Calculated properties

r2SCAN gives tetragonal intermetallic Ba2Zn4In3Ga [P-4m2, tetragonal] a rigidity modulus of 22.5 GPa, a modulus of elasticity of 58.3 GPa, a ν of 0.29, a density of 6.38 g/cc, a bulk modulus under hydrostatic loading of 47.0 GPa and a universal elastic anisotropy (AU) of 0.17.